Computed values

We ran r²SCAN on a sheet of NbNiTe5 (Cmcm) (2 layers) and found that its work function is 4.9 eV.
When a rhombohedral CuPt2Co4(11-20) slab (R-3m, #166) (3.9 Å film) is calculated with GGA-PBEsol, the work function is 4.9 eV.
When Ba substituting for Rb in RbEuAsS3 (P21/c) (1 in 4) is calculated with GGA-PBEsol, the net spin moment of the cell is 27 μB and the largest spin moment on one atom is 6.732 μB.
When a neutral Si vacancy (next to 3 Co, 4 Hf, 1 Si and 1 Zr) in Hf2ZrCo2Si3 (Cmcm) (48-atom cell) is calculated with r²SCAN, the mean outward shift of the defect site's first shell of neighbours is -0.044 Å and the largest shift of a host atom is 0.249 Å.
We ran SG4 on triclinic Nb2SnZr7C4N6 (P1, #1) (close pair) and found that its density of states within about 0.4 eV of the Fermi level is 0.276 states/eV per atom.
We ran r2SCAN-L on a neutral Pt_As center (site 2 of 2) in hexagonal PtCaAs (P-6m2, #187) (36-atom cell, from the pure elements) (remark: doubtful: it includes the strain energy of another functional's geometry) and found that its formation energy is 1.5 eV.
When a 2H delafossite silver aluminum oxide(10-10) slab (5.0 Å film) is calculated with HSE06, the mean distance to the nearest neighbour is 1.895 Å, the distance between the film's outermost nuclei is 4.432 Å and the shortest distance between two atoms is 1.811 Å.
When an atomically thin sheet of monoclinic Ga5InTe4S2 (Cm, #8) (2 layers) is calculated with HISS, the theoretical smallest direct gap is 2.278 eV and the hole mass (harmonic mean over directions) is 1.706 m_e.
When a tetragonal IrSrSi(100) slab (P4/nmm, #129) (10.2 Å film) is calculated with r²SCAN, the mean distance to the nearest neighbour is 2.591 Å, the distance between the film's outermost nuclei is 9.044 Å and the shortest distance between two atoms is 2.298 Å.
When a thin film exposing the (110) face of Ag7Pt3 (about 9 Å thick ({111} on the underlying cubic axes), with Hg for the outermost Ag) is calculated with HSE06, the theoretical band gap is 0.0 eV.
We ran MS-B86bl on an atomically thin sheet of rhombohedral NbSeTe (R3m, #160) (1 layer) (remark: doubtful) and found that its work function is 5.2 eV.
We ran GGA-PBEsol on the (010) surface of In2TeMoO8 (Cmmm) (10.4 Å film) and found that its theoretical band gap is 0.0 eV.